We ran r²SCAN+rVV10 with HSE06 band edges on P42/ncm AuI(001) on P42/mnm SnO2(100) and found that its valence band offset Ev(AuI) − Ev(SnO2) is 3.48 eV and its conduction band offset Ec(AuI) − Ec(SnO2) is 2.73 eV.